Simulation summary

| Formula | Symmetry | System | Method | Remark | Result |
|---|---|---|---|---|---|
| Co4PtRh3 | R3m | - | BEEF-vdW | - | density of states within about 0.2 eV of the Fermi level 1.286 states/eV per atom; spin polarisation near the Fermi level -25.91 %; largest spin moment on one atom 1.860 μB |
| cubic zirconium niobium fluoride ZrNbF6 | Fm-3m, no. 225 | - | r2SCAN+SOC | doubtful: a missing or small moment may come from starting with too little spin, or none | density of states within about 0.2 eV of the Fermi level 1.098 states/eV per atom |
| V6GeSi | Pm-3 | at 6 GPa | optB88-vdW | - | density of states within about 0.2 eV of the Fermi level 1.496 states/eV per atom |
| monoclinic SrCaPd2Sn4Si2 | C2, no. 5 | on the lattice of SrCaPd2Ga4Si2 | r2SCAN+SOC | - | density of states within about 0.2 eV of the Fermi level 0.353 states/eV per atom |
| tetragonal TaNb6 intermetallic | I4/mmm, no. 139 | +0.8% biaxial strain in the (001) plane | r²SCAN | - | density of states within about 0.2 eV of the Fermi level 1.487 states/eV per atom; energy relative to the unstrained cell 1.237 meV/atom; mean in-plane stress, positive in tension 1.638 GPa |
| Sc5PdGa4 | P4/mmm | - | HSE12+SOC | - | density of states within about 0.2 eV of the Fermi level 0.270 states/eV per atom |
| tetragonal Mn2Ti2CSi2 | I4/mmm, no. 139 | - | DFT-LDA | - | density of states within about 0.2 eV of the Fermi level 0.812 states/eV per atom; spin polarisation near the Fermi level -10.46 %; largest spin moment on one atom 0.757 μB |
| tetragonal ordered Ag2Te0.5S2.5 | I4/m, no. 87 | at 7.5 GPa | GGA-PBEsol | - | density of states within about 0.2 eV of the Fermi level 0.432 states/eV per atom |
| Y2Ni3MnGe4 | P-4m2 | - | WC | - | density of states within about 0.2 eV of the Fermi level 0.529 states/eV per atom; spin polarisation near the Fermi level 17.30 %; largest spin moment on one atom 2.824 μB |
| monoclinic PbGe3Se6 | Pm, no. 6 | +6.75% shear strain between [100] and [010] | HSE | - | density of states within about 0.2 eV of the Fermi level 0.213 states/eV per atom |
| ZrTiVTe6 | Cm | - | DFT-LDA | not the ground state | density of states within about 0.2 eV of the Fermi level 0.674 states/eV per atom; spin polarisation near the Fermi level 55.14 %; largest spin moment on one atom 1.786 μB |
| tetragonal Ti2SiBiTe2 | P-4m2, no. 115 | - | r2SCAN+D3(BJ) | - | density of states within about 0.2 eV of the Fermi level 0.441 states/eV per atom; shear modulus (Hill average) 45.05 GPa; Young's modulus (Hill average) 115.8 GPa; elastic constant C11 136.2 GPa; elastic constant C12 82.79 GPa; elastic constant C13 50.11 GPa |